| formula | symmetry | system | theory | remark | result |
|---|---|---|---|---|---|
| tetragonal Pt4GaSi | #123 | - | DFT (r2SCAN) | - | ρ(300 K) 3 μΩ cm |
| Al3InTe4 | I-42m | - | DFT (r2SCAN) | doubtful: the cell and its end members may not have kept one structure | alloy formation enthalpy from the I4/mcm parent compounds InTe and AlTe 103.9 meV/atom |
| RhCuAg4 | Pmmm | - | BLYP | doubtful: it includes the strain energy of another functional's geometry | enthalpy of formation 0.3 eV/atom |
| cubic aluminum nitride | #216 | uniaxial [001] strain of +1.5% | MS-B86bl | - | elastic strain energy 1.360 meV/atom; uniaxial stress (tension positive) 2.928 GPa |